When Li incorporated on the Ni sublattice (Li_Ni) in orthorhombic NiPtV (space group Imm2) (11.1% Li) is calculated with DFT-PBE, the near-Fermi-level density of states (DOS, window half-width ≈ 0.4 eV) is 0.838 states/eV per atom.
We ran DFT-PBEsol on tetragonal Y2PCl3 (space group P4/mmm) (remark: doubtful) and found that its near-Fermi-level density of states (DOS, window half-width ≈ 0.4 eV) is 0.230 states/eV per atom.
We ran DFT-PBEsol on Sn incorporated on the Nb sublattice (SnNb) in orthorhombic NbTaC2 (space group Pmma) (1 in 8) and found that its near-Fermi-level density of states (DOS, window half-width ≈ 0.4 eV) is 0.382 states/eV per atom.
When Bi incorporated on the Sr sublattice (BiSr) in cubic CoSr2H6 (space group Fm-3m) (1 in 8) is calculated with DFT-PBE, the near-Fermi-level density of states (DOS, window half-width ≈ 0.4 eV) is 0.203 states/eV per atom.
When Mn incorporated on the W sublattice (MnW) in tetragonal tungsten silicide (1 in 9) is calculated with DFT-PBE, the near-Fermi-level density of states (DOS, window half-width ≈ 0.4 eV) is 0.187 states/eV per atom, the spin polarisation of the electronic states near the Fermi level is 22.09 %, the total magnetic moment per cell is 0.888 Bohr magnetons and the largest local magnetic moment (spin contribution) is 0.881 Bohr magnetons.
We ran WC on a neutral H interstitial in rock-salt TiN (space group Fm-3m) (32-atom cell) and found that its near-Fermi-level density of states (DOS, window half-width ≈ 0.4 eV) is 0.410 states/eV per atom.
When Bi incorporated on the Se sublattice (BiSe) (next to 3 Mo) in hexagonal MoTaSe4 (space group P-6m2) (1 in 16) is calculated with DFT (LDA) (remark: doubtful), the near-Fermi-level density of states (DOS, window half-width ≈ 0.4 eV) is 0.525 states/eV per atom.
We ran DFT-PBE on neutral antisite Pd on the Si sublattice (PdSi) in tetragonal PdPtSi (space group I-4m2) (24-atom cell) and found that its near-Fermi-level density of states (DOS, window half-width ≈ 0.4 eV) is 0.382 states/eV per atom.